First-principles data

Formula & System & Method & Se 4p component of the MO hosting the attached electron after geometry relaxation of the anion [%] & O 2p component of the MO hosting the attached electron after geometry relaxation of the anion [%] & Root-mean-square (RMS) radius of the orbital occupied by the extra electron in the geometry-optimized anion [Å] \\
\hline
gaseous Se(OiPr)2 & name: diisopropoxoselenium & ωB97M-V//ωB97X-D3(BJ) & 58 & 35 & 1.9 \\